Formula, Symmetry, Theory, Remark, Maximum zone-center phonon frequency (no LO-TO splitting) [cm^-1]
AlN6Sc2Y3, #156, PET-OMAD-S (machine-learned potential), without LO-TO splitting, 636